Relaxed structures from a DFT study of Sn(NMe2)4 adsorbed on hydroxylated β-Ga2O3(010), with 5.8 terminal OH and 5.8 bridging OH per nm²

They can include metastable forms and reference structures, such as a clean host or a free molecule. Learned potentials proposed many of the starting structures, and made any amorphous part.

A slab (C8Ga48H56N4O88Sn), relaxed in r2SCAN+rVV10 with the first 64 atoms held:
205
Lattice="11.595 0 0 -2.9132 11.8541 0 0 0 36" pbc="T T F"
H 0.086 2.013 5
H 5.877 2.017 5.003
H 3.481 5.823 5.08
H 9.279 5.826 5.08
H 0.776 6.104 5.14
H 6.575 6.106 5.142
H 3.143 9.469 5.338
H 8.938 9.467 5.337
O 2.661 6.245 5.365
O 8.458 6.245 5.366
O -0.102 5.953 5.536
O 5.697 5.956 5.538
O 2.764 10.25 5.752
O 8.56 10.249 5.751
O -0.211 1.915 5.909
O 5.583 1.913 5.912
H -0.789 7.461 6.334
H 5.008 7.463 6.335
H 4.661 0.448 6.402
H 10.461 0.448 6.402
H -1.98 11.414 6.382
H 3.818 11.414 6.382
H 4.384 3.201 6.571
H 10.173 3.206 6.567
Ga 0.117 4.928 7.009
Ga 5.914 4.929 7.009
Ga 2.827 6.977 6.999
Ga 8.624 6.977 7
O 1.466 0.061 7.066
O 7.263 0.061 7.067
O -1.32 7.886 7.054
O 4.476 7.888 7.054
O 1.3 11.826 7.138
O 7.098 11.827 7.137
O 1.547 3.789 7.156
O 7.344 3.789 7.156
O 4.306 3.982 7.152
O 10.102 3.982 7.155
O 1.374 8.075 7.207
O 7.172 8.075 7.207
Ga 1.709 9.922 7.244
Ga 7.506 9.922 7.244
Ga 1.116 1.959 7.26
Ga 6.912 1.959 7.261
Ga 2.921 4.041 8.534
Ga 8.717 4.042 8.535
Ga 4.236 1.048 8.644
Ga 10.034 1.049 8.644
O 2.686 2.036 8.598
O 8.483 2.036 8.598
O 0.06 5.902 8.586
O 5.857 5.903 8.587
O 2.857 5.961 8.554
O 8.654 5.961 8.554
Ga -0.029 7.827 8.558
Ga 5.768 7.827 8.558
O 0.17 9.835 8.603
O 5.967 9.835 8.604
Ga -1.381 10.825 8.586
Ga 4.416 10.825 8.587
O 2.834 9.941 8.747
O 8.632 9.941 8.747
O 0.025 1.931 8.768
O 5.823 1.93 8.769
O 4.153 3.977 10.04
O 9.949 3.982 10.046
O -1.29 7.882 10.04
O 1.541 3.846 10.125
O 7.338 3.852 10.132
Ga -0.033 4.841 10.07
Ga 5.761 4.844 10.072
Ga 2.91 7.013 10.063
Ga 8.69 7.012 10.066
O 4.515 7.889 10.063
O 1.335 8.017 10.141
O 4.282 0.044 10.187
O 10.064 0.04 10.184
Ga 1.329 1.863 10.213
Ga 7.128 1.869 10.218
O 7.126 8.019 10.151
Ga 1.554 9.991 10.214
Ga 7.346 9.983 10.216
O -1.4 11.807 10.156
O 4.393 11.812 10.161
Ga 2.979 4.041 11.548
O 2.775 2.047 11.639
Ga 8.78 4.051 11.555
O 0.062 5.907 11.572
O 5.855 5.913 11.567
O 2.831 5.965 11.573
O 8.624 5.97 11.586
Ga -0.118 7.819 11.559
Ga 5.659 7.825 11.632
Ga 4.354 1.066 11.726
Ga 10.14 1.055 11.726
O 0.163 1.906 11.726
O 5.97 1.923 11.739
O 8.57 2.065 11.658
O 0.096 9.798 11.651
O 5.885 9.802 11.67
Ga -1.483 10.803 11.709
Ga 4.319 10.819 11.722
O 2.713 9.932 11.758
O 8.497 9.939 11.755
O 4.299 3.981 12.964
O 10.089 4.011 12.992
O -1.393 7.854 13.021
O 1.629 3.877 13.119
Ga 0.093 4.883 13.083
Ga 5.863 4.915 13.086
Ga 2.847 6.96 13.113
Ga 8.605 6.987 13.115
O 4.441 7.821 13.125
Ga 1.41 1.893 13.226
O 7.425 3.93 13.168
O 7.053 7.949 13.214
O 1.28 7.951 13.19
Ga 7.213 9.945 13.244
Ga 1.443 9.964 13.233
O 4.277 0.036 13.252
O 10.047 0.032 13.256
Ga 7.199 1.913 13.252
O -1.429 11.828 13.254
O 4.35 11.842 13.268
Ga 3.232 3.95 14.492
Ga 8.996 4.005 14.495
Ga -0.268 7.849 14.522
O 0.027 1.989 14.614
O 5.815 1.989 14.649
O 2.772 2.143 14.619
O 8.57 2.18 14.624
O 2.753 5.789 14.578
O 0.073 5.936 14.61
O 5.802 5.909 14.648
O 8.653 5.903 14.649
O 0.047 9.705 14.58
O 5.81 9.699 14.614
O 8.528 9.935 14.734
Ga 4.217 1.034 14.812
Ga 10.011 1.058 14.796
Ga 5.555 7.823 14.783
O 2.724 9.953 14.796
Ga -1.399 10.808 14.797
Ga 4.401 10.84 14.824
H -0.006 2.757 15.21
H 5.767 2.753 15.253
H 5.319 5.282 15.278
H -0.388 5.46 15.339
H 3.177 6.348 15.281
H 9.194 6.382 15.326
H 8.007 10.378 15.442
H 2.189 10.414 15.496
H 3.287 8.476 15.612
O 3.853 7.699 15.813
O 4.512 4.051 15.861
O 10.286 4.064 15.881
O -1.283 7.555 16.05
O 4.414 0.013 16.291
O 10.258 0.101 16.306
O 4.615 11.646 16.421
H -1.555 8.363 16.497
O -1.243 11.492 16.458
H 4.222 4.611 16.65
H 0.864 0.096 16.728
H 6.697 0.156 16.749
H 0.61 11.727 16.665
H 6.462 11.848 16.705
H 9.972 3.931 16.778
H 6.747 5.652 16.83
N 6.248 7.713 16.901
H 7.88 9.056 16.925
H 1.822 5.894 17.02
H 8.129 6.753 16.968
H 1.492 8.014 16.959
H 6.284 9.814 17.062
C 7.102 6.572 17.291
C 6.885 8.962 17.367
H 1.02 9.639 17.45
H 2.082 4.273 17.672
C 2.269 5.343 17.848
C 1.569 8.745 17.769
N 3.712 5.577 17.924
Sn 4.354 7.587 17.958
N 2.954 9.08 18.046
H 7.123 6.436 18.375
H 6.995 8.985 18.454
H 1.031 8.325 18.636
H 2.595 11.053 18.608
H 4.141 3.709 18.781
H 1.739 5.617 18.771
C 4.284 4.773 19.007
C 3.06 10.148 19.021
H 5.356 4.954 19.097
H 4.104 10.366 19.241
H 7.135 7.717 19.945
N 5.022 7.787 19.917
H 3.821 4.973 19.982
H 2.551 9.924 19.973
H 2.96 7.744 20.373
C 6.274 7.483 20.567
H 6.36 6.425 20.877
C 3.932 7.643 20.864
H 3.945 6.668 21.377
H 6.372 8.086 21.482
H 3.983 8.417 21.645

A slab (C8Ga48H56N4O88Sn), relaxed in r2SCAN+rVV10 with the first 64 atoms held:
205
Lattice="11.595 0 0 -2.9132 11.8541 0 0 0 36" pbc="T T F"
H 0.086 2.013 5
H 5.877 2.017 5.003
H 3.481 5.823 5.08
H 9.279 5.826 5.08
H 0.776 6.104 5.14
H 6.575 6.106 5.142
H 3.143 9.469 5.338
H 8.938 9.467 5.337
O 2.661 6.245 5.365
O 8.458 6.245 5.366
O -0.102 5.953 5.536
O 5.697 5.956 5.538
O 2.764 10.25 5.752
O 8.56 10.249 5.751
O -0.211 1.915 5.909
O 5.583 1.913 5.912
H -0.789 7.461 6.334
H 5.008 7.463 6.335
H 4.661 0.448 6.402
H 10.461 0.448 6.402
H -1.98 11.414 6.382
H 3.818 11.414 6.382
H 4.384 3.201 6.571
H 10.173 3.206 6.567
Ga 0.117 4.928 7.009
Ga 5.914 4.929 7.009
Ga 2.827 6.977 6.999
Ga 8.624 6.977 7
O 1.466 0.061 7.066
O 7.263 0.061 7.067
O -1.32 7.886 7.054
O 4.476 7.888 7.054
O 1.3 11.826 7.138
O 7.098 11.827 7.137
O 1.547 3.789 7.156
O 7.344 3.789 7.156
O 4.306 3.982 7.152
O 10.102 3.982 7.155
O 1.374 8.075 7.207
O 7.172 8.075 7.207
Ga 1.709 9.922 7.244
Ga 7.506 9.922 7.244
Ga 1.116 1.959 7.26
Ga 6.912 1.959 7.261
Ga 2.921 4.041 8.534
Ga 8.717 4.042 8.535
Ga 4.236 1.048 8.644
Ga 10.034 1.049 8.644
O 2.686 2.036 8.598
O 8.483 2.036 8.598
O 0.06 5.902 8.586
O 5.857 5.903 8.587
O 2.857 5.961 8.554
O 8.654 5.961 8.554
Ga -0.029 7.827 8.558
Ga 5.768 7.827 8.558
O 0.17 9.835 8.603
O 5.967 9.835 8.604
Ga -1.381 10.825 8.586
Ga 4.416 10.825 8.587
O 2.834 9.941 8.747
O 8.632 9.941 8.747
O 0.025 1.931 8.768
O 5.823 1.93 8.769
O 4.149 3.974 10.042
O 9.948 3.98 10.048
O -1.294 7.878 10.04
O 4.503 7.888 10.038
O 1.539 3.846 10.132
O 7.339 3.844 10.134
Ga -0.035 4.84 10.071
Ga 5.76 4.832 10.061
Ga 2.898 7.008 10.067
Ga 8.693 7.001 10.074
O 1.329 8.017 10.14
O 7.129 8.018 10.14
O 4.276 0.049 10.189
O 10.073 0.048 10.189
Ga 1.328 1.867 10.221
Ga 7.13 1.866 10.223
Ga 1.55 9.994 10.214
Ga 7.35 9.993 10.215
O -1.402 11.812 10.158
O 4.397 11.812 10.16
Ga 2.98 4.041 11.557
Ga 8.786 4.037 11.564
O 0.051 5.904 11.573
O 5.848 5.909 11.55
O 2.816 5.961 11.58
O 8.612 5.956 11.592
Ga -0.129 7.821 11.565
Ga 5.669 7.823 11.562
Ga 4.355 1.065 11.735
Ga 10.153 1.058 11.738
O 0.173 1.917 11.746
O 5.976 1.914 11.749
O 2.775 2.054 11.656
O 8.578 2.057 11.662
O 0.089 9.801 11.651
O 5.888 9.802 11.656
O 2.706 9.942 11.749
Ga -1.478 10.818 11.718
Ga 4.319 10.816 11.72
O 8.505 9.945 11.751
O 4.3 3.998 12.969
O 10.095 4.014 13.007
O -1.417 7.842 13.021
O 4.38 7.848 13.02
Ga 0.092 4.893 13.092
Ga 5.885 4.89 13.06
Ga 2.796 6.957 13.121
Ga 8.594 6.952 13.137
O 1.644 3.909 13.161
O 7.44 3.907 13.166
O 1.243 7.945 13.166
O 7.044 7.944 13.159
Ga 1.442 9.962 13.234
Ga 7.239 9.953 13.238
O 4.269 0.034 13.258
O 10.062 0.027 13.263
Ga 1.42 1.905 13.258
Ga 7.207 1.894 13.27
O -1.434 11.832 13.271
O 4.365 11.823 13.276
Ga 3.259 3.99 14.517
Ga 9.009 3.996 14.516
Ga -0.301 7.849 14.53
Ga 5.503 7.827 14.528
O 0.03 1.973 14.645
O 2.795 2.172 14.634
O 8.587 2.168 14.638
O 0.104 5.949 14.624
O 5.891 5.946 14.58
O 0.038 9.695 14.584
O 5.839 9.674 14.604
O 5.826 1.976 14.664
O 2.841 5.879 14.654
O 8.647 5.888 14.681
O 2.746 9.889 14.742
O 8.538 9.885 14.748
Ga 4.221 1.029 14.824
Ga 10.016 1.028 14.823
Ga -1.406 10.802 14.811
Ga 4.399 10.792 14.821
H -0.018 2.746 15.235
H 5.737 2.775 15.226
H 5.413 5.368 15.252
H -0.368 5.46 15.341
H 3.389 6.392 15.317
H 9.187 6.398 15.357
H 2.217 10.278 15.476
H 8.005 10.303 15.466
O 4.601 4.084 15.82
O 10.324 4.055 15.882
O -1.37 7.529 16.021
O 4.357 7.544 16
O 10.248 0.004 16.294
H 3.829 8.325 16.281
O 1.489 11.849 16.293
H -1.816 8.312 16.36
O 4.594 11.571 16.43
H 7.065 7.706 16.537
O -1.256 11.508 16.46
H 0.829 0.063 16.743
H 6.706 0.178 16.704
H 4.339 4.531 16.697
H 1.592 7.522 16.723
H 0.599 11.719 16.672
H 6.453 11.71 16.684
H 10.011 4.022 16.789
H 6.661 6.06 17.075
H 1.018 9.158 17.077
H 1.916 5.459 17.172
C 7.026 7.029 17.419
C 1.542 8.292 17.5
H 2.277 3.824 17.745
H 8.069 6.904 17.744
N 2.885 8.692 17.905
C 2.383 4.892 17.979
N 3.808 5.221 18.087
H 6.613 9.614 18.124
H 2.351 10.682 18.24
H 0.91 7.903 18.312
Sn 4.222 7.232 18.547
N 6.231 7.542 18.502
H 4.366 3.329 18.815
C 2.849 9.866 18.774
H 1.821 5.079 18.906
C 6.681 8.858 18.924
H 3.863 10.193 19.01
C 4.428 4.38 19.12
H 5.482 4.642 19.237
H 7.732 8.807 19.239
H 2.314 9.698 19.72
H 6.095 9.206 19.778
H 3.941 4.483 20.099
H 1.908 7.556 20.414
N 3.992 7.361 20.576
H 5.998 6.967 21.022
C 2.669 7.282 21.148
H 2.424 6.271 21.519
C 5.021 6.962 21.507
H 4.852 5.951 21.918
H 2.562 7.968 22.002
H 5.061 7.651 22.364

A slab (C8Ga48H56N4O88Sn), relaxed in r2SCAN+rVV10 with the first 64 atoms held:
205
Lattice="11.595 0 0 -2.9132 11.8541 0 0 0 36" pbc="T T F"
H 0.086 2.013 5
H 5.877 2.017 5.003
H 3.481 5.823 5.08
H 9.279 5.826 5.08
H 0.776 6.104 5.14
H 6.575 6.106 5.142
H 3.143 9.469 5.338
H 8.938 9.467 5.337
O 2.661 6.245 5.365
O 8.458 6.245 5.366
O -0.102 5.953 5.536
O 5.697 5.956 5.538
O 2.764 10.25 5.752
O 8.56 10.249 5.751
O -0.211 1.915 5.909
O 5.583 1.913 5.912
H -0.789 7.461 6.334
H 5.008 7.463 6.335
H 4.661 0.448 6.402
H 10.461 0.448 6.402
H -1.98 11.414 6.382
H 3.818 11.414 6.382
H 4.384 3.201 6.571
H 10.173 3.206 6.567
Ga 0.117 4.928 7.009
Ga 5.914 4.929 7.009
Ga 2.827 6.977 6.999
Ga 8.624 6.977 7
O 1.466 0.061 7.066
O 7.263 0.061 7.067
O -1.32 7.886 7.054
O 4.476 7.888 7.054
O 1.3 11.826 7.138
O 7.098 11.827 7.137
O 1.547 3.789 7.156
O 7.344 3.789 7.156
O 4.306 3.982 7.152
O 10.102 3.982 7.155
O 1.374 8.075 7.207
O 7.172 8.075 7.207
Ga 1.709 9.922 7.244
Ga 7.506 9.922 7.244
Ga 1.116 1.959 7.26
Ga 6.912 1.959 7.261
Ga 2.921 4.041 8.534
Ga 8.717 4.042 8.535
Ga 4.236 1.048 8.644
Ga 10.034 1.049 8.644
O 2.686 2.036 8.598
O 8.483 2.036 8.598
O 0.06 5.902 8.586
O 5.857 5.903 8.587
O 2.857 5.961 8.554
O 8.654 5.961 8.554
Ga -0.029 7.827 8.558
Ga 5.768 7.827 8.558
O 0.17 9.835 8.603
O 5.967 9.835 8.604
Ga -1.381 10.825 8.586
Ga 4.416 10.825 8.587
O 2.834 9.941 8.747
O 8.632 9.941 8.747
O 0.025 1.931 8.768
O 5.823 1.93 8.769
O -1.291 7.874 10.036
O 4.507 7.881 10.039
O 7.343 3.846 10.138
O 1.538 3.86 10.134
O 4.149 3.988 10.051
O 9.935 3.984 10.086
Ga -0.05 4.843 10.084
Ga 5.773 4.836 10.074
Ga 2.899 7.013 10.053
Ga 8.698 6.994 10.074
O 1.329 8.014 10.131
O 7.129 8.003 10.138
O -1.409 11.823 10.149
O 10.079 0.042 10.183
O 4.268 0.057 10.191
Ga 1.325 1.88 10.215
Ga 7.128 1.884 10.22
Ga 1.547 10 10.206
Ga 7.346 9.985 10.213
O 4.403 11.823 10.152
Ga 2.973 4.067 11.554
O 0.027 5.889 11.603
O 5.837 5.889 11.588
O 2.792 5.977 11.574
O 8.604 5.953 11.587
Ga -0.119 7.814 11.553
Ga 5.683 7.802 11.558
O 0.09 9.809 11.623
O 5.895 9.781 11.644
Ga 4.351 1.088 11.724
Ga 10.159 1.06 11.723
O 5.97 1.936 11.743
O 0.159 1.958 11.731
O 2.768 2.09 11.657
O 8.584 2.057 11.668
Ga 8.79 4.041 11.654
O 2.716 9.948 11.73
O 8.509 9.911 11.74
Ga -1.485 10.8 11.689
Ga 4.334 10.811 11.699
O 4.232 4.064 13.023
O -1.425 7.848 12.987
O 4.397 7.846 13.011
Ga 5.873 4.85 13.104
Ga 8.603 6.919 13.135
Ga 2.791 7.022 13.074
O 1.237 7.999 13.119
O 4.277 0.054 13.244
Ga 1.408 1.898 13.235
Ga 7.255 1.909 13.24
O 1.58 3.939 13.239
O 7.423 3.898 13.185
O 10.011 4.05 13.166
Ga -0.001 4.903 13.151
O 7.054 7.925 13.187
Ga 7.255 9.931 13.236
Ga 1.433 9.991 13.198
O -1.431 11.835 13.21
O 4.382 11.823 13.248
O 7.158 11.847 13.215
Ga 3.146 3.999 14.523
Ga 5.505 7.822 14.525
Ga -0.354 7.942 14.499
O 0.056 1.853 14.628
O 5.825 2.03 14.587
O 8.625 2.125 14.638
O 2.799 2.154 14.585
O 5.871 5.914 14.639
O 5.834 9.67 14.585
O 0.031 9.758 14.566
O 8.738 5.925 14.69
O 2.738 5.995 14.67
O 0.191 6.067 14.669
O 2.728 9.866 14.706
Ga 10.024 0.962 14.788
Ga 4.236 1.052 14.809
O 8.547 9.951 14.777
Ga 4.382 10.776 14.773
Ga -1.404 10.894 14.8
Ga 8.973 3.995 14.862
H 1.171 6.055 14.86
H 0.016 2.641 15.21
H 5.335 5.45 15.332
H 3.318 6.508 15.332
H 9.207 6.53 15.348
H 6.216 2.256 15.441
H 2.201 10.279 15.427
H 7.991 10.392 15.478
H -0.46 4.853 15.771
O -0.892 3.985 15.887
O -1.501 7.705 15.942
O 4.267 4.191 15.989
O 4.39 7.509 15.995
H -2.071 8.475 16.059
O 7.179 11.755 16.249
O 4.502 0.047 16.289
H 4.016 8.303 16.389
O 4.435 11.523 16.413
O -1.169 11.71 16.375
H 1.083 0.549 16.565
H 6.276 11.584 16.57
H 0.702 11.749 16.67
H 3.54 11.722 16.728
H 7.415 2.046 16.832
H 6.25 3.437 16.775
H 1.331 3.676 16.832
N 8.295 3.965 16.844
H 3.837 4.504 16.791
H 7.096 5.717 16.877
C 7.194 3.056 17.186
H 8.796 5.987 17.303
H 2.32 2.319 17.384
C 7.96 5.296 17.399
H -0.546 6.349 17.383
C 1.455 2.943 17.638
N 0.264 2.102 17.752
Sn 10.179 3.362 17.967
H 0.996 5.928 18.176
H 7.061 3 18.268
C -0.086 6.104 18.338
H 7.72 5.213 18.463
H 9.194 0.507 18.607
H 1.699 3.502 18.556
H 1.403 0.66 18.757
H 11.259 0.419 18.868
C 0.444 1.177 18.876
N -0.746 4.997 18.988
H -0.167 7.009 18.957
H 7.622 0.985 19.249
C 8.71 1.049 19.419
N 9.178 2.414 19.494
H 0.446 1.668 19.86
H 7.353 3.142 20.326
H 0.928 4.639 20.262
C -0.169 4.743 20.298
H 8.923 0.513 20.356
C 8.447 3.179 20.479
H 8.751 4.227 20.471
H -0.576 3.833 20.74
H -0.389 5.579 20.977
H 8.633 2.784 21.489
